r2SCAN run on LuPtP in Pnma finished: E_form = -1.35 eV atom⁻¹
HSE06 run on Ga2AlAsTe3 in P1 finished: computed direct gap E_g^dir = 1.75 eV
r2SCAN run on HfFe in Pm-3m finished: average volume per atom = 15.4 Å³ per atom
the study of doping limits (r2SCAN+rVV10, against HSE06's band edges) run on Cu2MgIn2S5 in I-42d finished: p-type doping limit relative to the valence band maximum = 0.41 eV, n-type Fermi-level pinning position below the conduction band edge = 0.36 eV
RPBE run on Sc5SiTe4 in I4/m, (001) surface finished: RPBE-calculated oxygen adsorption energy ΔE_O* = -1.31 eV, OH adsorption energy (RPBE) = -1.19 eV, RPBE adsorption energy of O relative to that of OH = -0.13 eV
r2SCAN run on Ti2ReIn in Fm-3m finished: K_0 = 173 GPa
r2SCAN run on Ho3TaO7 in C222_1 finished: average volume per atom = 13.1 Å³ per atom
HSE06 run on PaMoO5 in C2/c finished: computed direct gap E_g^dir = 1.32 eV
r2SCAN run on Ca2TiO4 in I4/mmm, (110) surface finished: ionization potential (IP) = 6.04 eV
LDA run on BaTi2As2O in P4/mmm, (102) surface finished: vacuum work function = 3.35 eV
r2SCAN run on Hg2NiTeO6 in R-3, neutral vacant O site finished: change in total cell magnetization due to one vacancy = 0.00 Bohr magnetons
r2SCAN+rVV10 run on Cu15Cd8TiSn8Te16S16 in P1, (010) surface (remark: perhaps lowered by a distortion) finished: E_surf = 0.53 J m⁻²
an optimally tuned hybrid (PBE-based, with a spin-orbit correction) run on Ag2HgSiSe3S in Cm finished: computed band gap indirectness (E_dir − E_g) from the optimally tuned hybrid = 0.09 eV
r2SCAN run on Ac2Ir in Pnma, (102) surface finished: E_surf = 0.56 J m⁻²
r2SCAN+rVV10 run on Ag2ZnSnS4 in I-4, (103) surface finished: E_surf = 0.67 J m⁻²
the study of a defect (r2SCAN, along one configuration coordinate) run on ordered In0.5Al0.5P in P-4m2, Cr substituting for In finished: FWHM of the defect emission band at room temperature = 0.22 eV, total Huang-Rhys (HR) factor of the defect centre = 4.0
r2SCAN run on Ag3PTe4 in Pmn2_1, neutral vacant Ag site finished: change in total cell magnetization due to one vacancy = 0.00 Bohr magnetons
r2SCAN+rVV10 run on ordered Hg0.25Cd0.75S in P-43m finished: E_form = -0.64 eV atom⁻¹
r2SCAN+rVV10 run on La4IrSe3 in Cmmm finished: magnetic moment per atom = 0.00 Bohr magnetons per atom
r2SCAN run on TiW3 in Fm-3m finished: average volume per atom = 15.8 Å³ per atom
r2SCAN run on TiGa2Al in P4/mmm finished: K_0 = 111 GPa
HSE06 run on Sr2GeSiAs4 in I-4 finished: computed bandgap energy = 1.01 eV
r2SCAN run on LiCaP in Pnma finished: energy separation between the highest and second-highest valence bands at the VBM k-point = 0.08 eV
r2SCAN+rVV10, averaged at 300 K run on Nb2F5 in Im-3m finished: average hole effective mass = 25.88 m_e